We ran r2SCAN ΔSCF on r2SCAN+rVV10 geometries on an N atom (in C6H18N3Sn; bonded to 2 C and Sn, and to Ta of the surface; one of 2 alike) of reacted Sn(NMe2)4 (split into C6H18N3Sn (on Ta) and C2H6N (on Ta)) on clean, distorted cubic TaN(100) surface (coverage 0.65 per nm²) (remark: not checked against measurements; the thin slab distorts; the surface is metastable, as it has a lower form; the slab is probably too thin, so it may be 0.4 eV off; other products may be lower) and found that its vacuum-referenced N 1s binding-energy shift (using the adsorbate-free surface work function) relative to N bonded to 2 C and Sn in gaseous Sn(NMe2)4 is -0.89 eV, its initial-state ΔBE of N 1s (reference: N bonded to 2 C and Sn in Sn(NMe2)4 vapor, work function of the adsorbate-free surface added) is 1.13 eV and its final-state (screening) part of the N 1s shift (relative to N bonded to 2 C and Sn in gaseous Sn(NMe2)4, after adding the adsorbate-free surface's work function) is -2.02 eV.
We ran r2SCAN ΔSCF on r2SCAN+rVV10 geometries on a C atom (bonded to 2 O and C) of intact adsorbed CF3COOH on fluorinated monoclinic HfO2(-111), with 18.3 F per nm² (coverage 0.76 per nm²) (remark: its lab check passed, but had no case like this; the surface is metastable, as it has a lower form; a bond of the surface opens; less sure, as electrons probably drifted into a level that the hole pulls down) and found that its C 1s BE (vs. E_vac of the adsorbate-free surface, one-point calibration to experiment) is 296.72 eV.
We ran r2SCAN on a Ga atom (bonded to 4 O; 3.98 Å from the defect) at an O vacancy with one H 3.7 Å away (charge -1; as H on metal; the missing O was bonded to 1 In, 1 Ga and 2 Zn; the metals nearest to the vacant site are Zn at 1.6 Å, In at 2.0 Å, In at 2.2 Å, Zn at 2.3 Å and Ga at 3.0 Å) in a-InGaZnO (In:Ga:Zn = 4:2:3) (remark: not checked against measurements; a learned potential made the glass; it may ionize in a larger cell; metals trap two of the electrons, and in HSE06 such forms are almost never as stable as charge +1; without the cell's charged background, about 0.2 eV higher per unit of positive charge; with the core hole its sign may differ) and found that its Ga 1s BE shift (initial state only) vs. mean Ga BE of the defect-free film is -0.28 eV and its initial-state chemical shift of the Ga 1s XPS binding energy from the same atom's defect-free value is -0.18 eV.
We ran CCSD(T) with measured sublimation enthalpies on the reaction WBr5(g) + 5/2 chd(g) → W(s) + 5/2 C6H6(g) + 5 HBr(g) (chd: 1,3-cyclohexadiene) and found that its reaction enthalpy at 298 K is -0.35 eV.
We ran r2SCAN+rVV10 on rutile-type TiO2 with 2 substitutional La on the Ti sublattice and 1 vacancy on the O sublattice per 8-formula-unit cell (lowest arrangement found, (101) film clamped to the lattice of SnO2, space group P1, the ideal rutile cell's axes) (remark: not checked against measurements; the rutile cell is probably only metastable; the rutile cell is partly reconstructed; for one orientation of the dopants; the film keeps a shear from its dopants' order) and found that its a-axis length is 5.006 Å, its unit-cell edge length b is 4.761 Å and its c lattice parameter is 3.192 Å.
We ran DD-r2SCAN on the As(Si)–Sc(Si) pair in 4H-SiC (space group #186) (on the hexagonal site of Si and the quasi-cubic site of Si, net spin 1 μB at charge +1 and 0 μB at charge 0) (remark: such values missed their lab check) and found that its full width at half maximum of the emission band at 0 K for electron capture at charge +1 is 0.41 eV.
We ran PBEsol on HSE06 geometries on Pd on Ga's site in beta-Ga2O3 (space group C2/m) (charge -1, spin 1, on the Ga site with 6 O at a mean 2.00 Å, about Cs symmetry, nucleus: Ga with 6 O at 1.95 to 2.10 Å, 3.1 Å from the atom with the most spin, mean of 2 alike) and found that its ⁶⁹Ga quadrupole coupling constant is 13.2 MHz and its atomic spin population (Voronoi partitioning) is -0.001 electrons.
We ran HSE06 on r2SCAN geometries on a Zn atom (bonded to 4 O at 1.93 to 2.03 Å) (the lower in coupling of 2 such) in a-InGaZnO (In:Ga:Zn = 1:3:6) (defect-free, quenched sample 8) (remark: such values missed their lab check; a learned potential made the glass) and found that its ⁶⁷Zn quadrupolar coupling constant C_Q is -20.0 MHz.
When a Ga atom (bonded to 4 O; to 5 O without the defect; 3.37 Å from the defect) at interstitial H (charge -1; as a hydroxyl; nearest metals Zn at 2.3 Å, In at 2.6 Å, Ga at 2.8 Å, In at 2.9 Å and Zn at 3.0 Å) in a-InGaZnO (In:Ga:Zn = 5:1:3) is calculated with LAK on r2SCAN geometries (remark: such values missed their lab check; a learned potential made the glass; it may ionize in a larger cell; metals trap two of the electrons, and in HSE06 such forms are almost never as stable as charge +1), the ⁷¹Ga NMR quadrupolar coupling parameter C_Q is 15.1 MHz.
We ran scalar-relativistic Hartree-Fock on an isolated system of one neutral rhenium atom and one neutral iridium atom (lowest electronic state found, head-on collision, by centre-of-mass energy) (remark: not checked against measurements; lacks spin-orbit coupling, which matters here) and found that its r_min at 10 eV is 1.716 Å, its r_min at 30 eV is 1.471 Å and its r_min at 100 eV is 1.221 Å.
When one impact of a neutral 15 eV Ar atom on WSe2 (monolayer) (incident along the normal, aimed at a point 0.1 Å from the highest W atom, on a line that passes 1.84 Å from Se at the top and 1.87 Å from Se at the top, slab at 0 K, depths below the host's highest atom, negative above it) is calculated with r2SCAN molecular dynamics (remark: one trajectory, not a mean), the shortest projectile–atom distance in the 65 fs snapshot is 2.77 Å, the shortest projectile–atom distance in the 79.5 fs snapshot is 3.26 Å, the shortest projectile–atom distance in the 92.7 fs snapshot is 3.65 Å and the shortest projectile–atom distance in the 105.7 fs snapshot is 4.02 Å.
We ran r2SCAN ΔSCF on r2SCAN+rVV10 geometries on a Ti atom (bonded to 4 O, and to 2 Mo of the surface) of intact adsorbed Ti(OMe)4 on pristine Mo(110) (coverage 0.89 per nm²) (remark: not checked against measurements; less sure for a transition metal in a compound) and found that its core-level Ti 2p3/2 binding-energy shift (relative to Ti bonded to 4 O in gaseous Ti(OMe)4, after adding the adsorbate-free surface's work function) is -3.44 eV, its initial-state part of the Ti 2p3/2 shift (relative to Ti bonded to 4 O in gaseous Ti(OMe)4, after adding the adsorbate-free surface's work function) is 0.26 eV and its final-state (screening) part of the Ti 2p3/2 shift (relative to Ti bonded to 4 O in gaseous Ti(OMe)4, after adding the adsorbate-free surface's work function) is -3.70 eV.